DFT results

Crystal  System  Functional  Remark  Quadrupole coupling C_Q of ¹¹⁵In [MHz]
amorphous indium zinc oxide with an atomic In:Zn ratio of 1:1  In atom (bonded to 6 O at 2.11 to 2.29 Å), defect-free, melt-quenched sample 6  HSE06 on r²SCAN geometries  such values missed their lab check, which had only other elements; a learned potential made the glass  100